First-principles data

When neutral chlorine on the bromine site in Na3Cl2Br (No. 187) (24-atom cell) is calculated with PBE, the calculated widest gap near the Fermi level is 4.015 eV and the calculated gap between filled and empty levels is 4.015 eV.

When Mn2ZnAl (110) (No. 123) (7.7 Å film) is calculated with PBEsol, the net moment is 1.46 μB per atom.

When a substitutional tin impurity at the molybdenum site (site 1 of 2) in MoN (No. 194) (1 in 16) is calculated with PBE, the density of states within about 0.4 eV of the Fermi level is 0.402 states/eV per atom.

We ran PBEsol on a neutral Li vacancy in LiYHfZr (P3m1) (36-atom cell, from the pure elements) and found that its defect formation energy is 1.09 eV.

We ran r2SCAN on Ba2SrCaZr4O12 (I4/mmm) and found that its mean electron mass is 0.52 electron masses.

We ran r²SCAN+D3(BJ) on SrBiO2I (No. 63) (remark: doubtful: it includes the strain energy of another functional's geometry) and found that its energy of formation is -2.13 eV per atom.

When SrTiNi2Sb2 (11-20) (No. 160) (4.3 Å film) is calculated with PBE, the mean distance to the nearest neighbour is 2.456 Å, the distance between the film's outermost nuclei is 2.814 Å and the shortest distance between two atoms is 2.234 Å.

We ran r2SCAN on a substitutional phosphorus impurity at the sulfur site (site 3 of 5) in a sheet of HfSn2S5Se (10% P) (remark: doubtful) and found that its work function is 6.52 eV.

When TaTi2C3 (No. 71) is calculated with MACE-MPA-0 (machine-learned potential), the energy of formation is -0.86 eV per atom.

When a substitutional antimony impurity at the germanium site in WGeSi (No. 107) (1 in 9) is calculated with vdW-DF-C09, the density of states within about 0.4 eV of the Fermi level is 0.203 states/eV per atom.

We ran PBE on L12 Au3Ni (111) (No. 221) (4.6 Å film) and found that its work function is 5.35 eV.

We ran HSE06 on ordered Sc0.8Al0.2N (No. 12) and found that its calculated widest gap near the Fermi level is 1.261 eV and its calculated gap between filled and empty levels is 1.261 eV.

When a substitutional vanadium impurity at the titanium site in TiNb2N3 (No. 11) (1 in 4) is calculated with PBEsol, the density of states within about 0.4 eV of the Fermi level is 0.354 states/eV per atom.

When Ti5NbN6 (C2/m) is calculated with PET-OMAD-S (machine-learned potential), the energy of formation is -1.84 eV per atom.

We ran PBE on Cu substituting for Co in orthorhombic CoTe2 (Pnnm) (1 in 8) (remark: doubtful) and found that its net spin moment of the cell is 0.001 μB.

We ran r2SCAN on a neutral missing selenium atom (next to 4 Cd) in ordered Cd0.6Hg0.4S0.6Se0.4 (No. 160) (40-atom cell, from the pure elements) and found that its defect formation energy is 2.95 eV.